Simulation summary

LiMnRuO4 (Imma) | PBE+U | formation enthalpy -1.9 eV per atom